Computed values

Task: estimate the r²SCAN result for a (0 1 0) slab of IrP3O9 (No. 2) (a half-occupied layer of O termination above a half-occupied layer of Ir, a half-occupied layer of O and O).
Answer: work function Φ 7.91 eV

Task: estimate the r2SCAN+rVV10 result for a (0 0 1) slab of CaLa5Te6 (No. 12) (3 Te termination above 3 La).
Answer: work function Φ 5.06 eV

Q: What does r2SCAN+rVV10 give for a (1 1 1) slab of rock salt europium sulfide (a half-occupied layer of Eu termination above S)?
A: The work function Φ is 2.69 eV.
In the lab, EuS (cubic, Fm-3m) shows a work function of 3.3 eV.

Task: estimate the r²SCAN result for a (1 0 0) slab of Ta4WMn (No. 123) (Ta2W termination above Ta2Mn).
Answer: work function Φ 3.99 eV

Task: estimate the r²SCAN result for a (1 0 0) slab of TaNiB2 (No. 62) (a half-occupied layer of Ni termination above Ta).
Answer: work function Φ 4.33 eV

Q: What does r²SCAN give for a (0 1 0) slab of ErNiSi3 (No. 65) (2 Si termination above Ni)?
A: The work function Φ is 5.36 eV.

Task: estimate the r²SCAN result for a (0 1 0) slab of Ba2Pd5In4 (No. 69) (2 In termination above 4 Pd).
Answer: work function Φ 4.05 eV

Task: estimate the r²SCAN result for the (010) surface of Gd3Sn7 (Cmmm) (ending in Gd over Sn).
Answer: work function Φ 2.72 eV

Task: estimate the r2SCAN+rVV10 result for a (10-11) slab of NiAs-type scandium monotelluride (Sc termination above Te).
Answer: work function Φ 3.31 eV

Q: What does r²SCAN give for the (10-11) surface of rhombohedral B4C (R-3m) (ending in half a plane of B over C)?
A: The work function Φ is 5.76 eV.

Q: What does r²SCAN give for the (001) surface of Tb3Ru2Ge3 (Cmcm) (ending in TbGe over Tb)?
A: The work function Φ is 3.28 eV.

Q: What does r²SCAN give for a (0 0 1) slab of Sc2RuIn (No. 123) (Sc termination above Ru)?
A: The work function Φ is 2.92 eV.

Q: What does r²SCAN give for a (1 0 0) slab of Ca2NiRhSn4 (No. 38) (a half-occupied layer of Sn termination above CaNi)?
A: The work function Φ is 3.84 eV.

Task: estimate the r²SCAN result for a (1 0 0) slab of Zr9Co7In14 (No. 225) (a half-occupied layer of In termination above Co).
Answer: work function Φ 4.26 eV

Q: What does r²SCAN give for the (101) surface of YCo2B2 (I4/mmm) (ending in B over Co)?
A: The work function Φ is 4.85 eV.

Q: What does r²SCAN give for a (1 2 0) slab of V4Co5Sb5 (No. 82) (V4Co5Sb5 termination above V4Co5Sb5)?
A: The work function Φ is 4.49 eV.

Q: What does r²SCAN give for the (100) surface of Zr5BN4 (I4/m) (ending in ZrN over ZrB)?
A: The work function Φ is 2.78 eV.

Q: What does r²SCAN give for a (0 1 0) slab of Ba4AgZn3 (No. 25) (Ba2Zn2 termination above Ba2AgZn)?
A: The work function Φ is 2.32 eV.

Task: estimate the r²SCAN result for a (0001) slab of Zr5FeSb3 (No. 193) (ZrFe (out of Zr2Fe) termination above Zr3Sb3).
Answer: work function Φ 3.39 eV

Q: What does r²SCAN give for a (1 0 0) slab of Ni7Ir (No. 225) (4 Ni termination above Ni3Ir)?
A: The work function Φ is 4.91 eV.

Q: What does r²SCAN give for the (0001) surface of SrAuAl4Ge2 (R-3m) (ending in half a plane of Sr over Ge)?
A: The work function Φ is 2.06 eV.

Task: estimate the r²SCAN result for a (0001) slab of Zr5AgSn3 (No. 193) (a half-occupied layer of Zr2Ag termination above Zr3Sn3).
Answer: work function Φ 3.43 eV

Task: estimate the r²SCAN result for a (0 1 0) slab of Sc6SeS5 (No. 12) (Sc2SeS termination above Sc2S2).
Answer: work function Φ 2.98 eV

Q: What does r²SCAN give for a (10-10) slab of Sm2Co7B3 (No. 191) (Sm4Co4 termination above CoB3)?
A: The work function Φ is 3.51 eV.

Q: What does r²SCAN give for a (1 0 0) slab of Mg4Pt3Au (No. 123) (a half-occupied layer of Mg termination above Pt3Au)?
A: The work function Φ is 3.50 eV.

Q: What does r²SCAN give for a (1 0 -1) slab of Ti3Ni4P4 (No. 6) (P termination above Ti)?
A: The work function Φ is 4.49 eV.

Q: What does r²SCAN give for a (1 0 0) slab of α-VIr (No. 65) (a half-occupied layer of Ir termination above V)?
A: The work function Φ is 4.34 eV.

Q: What does r²SCAN give for a (1 1 0) slab of half-Heusler ScPtBi (ScPtBi termination above ScPtBi)?
A: The work function Φ is 3.85 eV.

Task: estimate the r²SCAN result for a (0 0 1) slab of EuRu2Ge2 (No. 139) (Eu termination above Ge).
Answer: work function Φ 2.15 eV

Q: What does r²SCAN give for a (0 1 0) slab of MnPd7 (No. 65) (2 Pd termination above 2 Pd and 2 Pd)?
A: The work function Φ is 4.74 eV.

Task: estimate the r²SCAN result for a (1 0 1) slab of CaPtCuSi2 (No. 119) (Ca termination above Pt).
Answer: work function Φ 2.22 eV

Q: What does r²SCAN give for the (100) surface of Ca19Ag8N7 (Fm-3m) (ending in Ag4N over 5 Ca)?
A: The work function Φ is 2.84 eV.